Simulation summary

According to r²SCAN+rVV10, Si2Cl6 adsorbed on Ru(0001)-(2×2)-O with 0.25 ML O in hcp hollows (molecular adsorption, coverage 0.99 nm⁻²) (remark: at best metastable, as a reacted form is lower in r2SCAN+rVV10) has a length of the shortest adsorbate-to-surface Cl-Ru bond of 2.41 Å, a length of the shortest adsorbate-to-surface Si-Ru bond of 2.49 Å, a length of the shortest adsorbate-to-surface Si-O bond of 1.78 Å, a largest-magnitude change in Si-Cl bond length on adsorption (signed) of 0.359 Å and a largest change in silicon-silicon bond length on adsorption of 0.156 Å.